| Formula | Symmetry | Case | Functional | Remark | Isotropic hyperfine parameter a for zirconium-91 [MHz] |
|---|---|---|---|---|---|
| monoclinic ZrO2 | P21/c | C on O's site next to Ta on Zr's site, charge 0, spin 1/2, on the O site with 4 Zr at a mean 2.21 Å, about C1 symmetry, nucleus: Zr with 6 O at 2.04 to 2.29 Å and 1 C at 2.35 Å, 2.35 Å from the atom with the most spin | PBEsol on HSE06 geometries | hardly checked against measurements for such a metal; this charge is never the stable one; the isotropic part is numerically unsure by about 3 MHz; the isotropic part lacks core polarization | -45.6 |
| ordered Hf0.5Zr0.5O2 | No. 7 | silicon–tantalum defect pair (Si_Hf–Ta_Hf), polar orthorhombic phase, Hf and Zr in alternate (001) planes, charge 0, spin 1/2, about C1 symmetry, nucleus: Zr with 7 O at 2.06 to 2.26 Å, 3.35 Å from the atom with the most spin | r²SCAN on HSE06 geometries | hardly checked against measurements for such a metal; this charge is never the stable one; the isotropic part is numerically unsure by about 3 MHz; the isotropic part lacks core polarization; in a test radical the isotropic part was over 25% off the all-electron value | -4.45 |